crystal & space group & system & functional & atomic volume [Å^3/atom] \\
\hline
AgVNO5 & C2 & no spin & r²SCAN+U+rVV10 & 12 \\
TiSn3Sb5 & Pmmm & - & r²SCAN+rVV10 & 27 \\